| Formula | Space group | Case | Theory | Calculated band gap [eV] | measured |
|---|---|---|---|---|---|
| 2H delafossite YCuO2 | - | - | M08-SO | 6.79 | YCuO2 (phase not stated): optical gap 3.5 eV |
| tetragonal KAg2SbSe4 | I-42m, tetragonal | (100) in-plane biaxial strain of -1% | DFT-PBEsol | 0.00 | - |
| rhombohedral Ba2SrB2O6 | R-3m, rhombohedral | - | DFT-HSE06 | 5.21 | - |
| cubic Mg2Rh6C | Fm-3m, cubic | - | DFT-HSE06 | 0.00 | - |
| γ-TiCu | P4/nmm, tetragonal | +2.4% (100) biaxial strain, out-of-plane dimension fixed | r²SCAN+D3(BJ)-ATM | 0.00 | - |
| tetragonal AlBP2 | P-4m2, tetragonal | 8 GPa | TPSSh | 1.05 | - |
| CoAuSn4 | P4/mmm | - | DFT-PBEsol | 0.00 | - |
| HfZr2Ti3Al6 | C2/m | - | PBEsol+DMFT | 0.00 | - |